First-principles data

* pyrite-type GeN2 [Pa-3], (001) surface, 11.7 Å film: HISS computed energy band gap 2.96 eV